Computed values

When hexagonal magnesium diboride (relaxed using the r2SCAN functional) is calculated with r²SCAN + Boltzmann transport with a constant mean free path (remark: this method missed its lab check), the low-field Hall coefficient R0 for H ∥ a at T = 295 K is 0.014 ×10⁻¹⁰ m³/C, the low-field ordinary RH (295 K, H ∥ c) is 2.86 ×10⁻¹⁰ m³/C and the ordinary ⟨RH⟩ (295 K, B → 0, orientation average) is 0.962 ×10⁻¹⁰ m³/C.